Computed values

formula & symmetry & theory & remark & effective mass of electrons [m₀] \\
\hline
Cs2SrPb2Se2S2 & C2/m & PBEsol & doubtful & 0.36 \\
LaZrPO6 & P312 & r2SCAN+D3(BJ)-ATM & - & 0.71 \\
NaGaSiO4 & I-4 & PBEsol & - & 0.46 \\
KNaZn2Sb2 & P-3m1 & LDA & doubtful: it relaxed to a cell whose proportions differ from the given one's by over 8% & 0.06 \\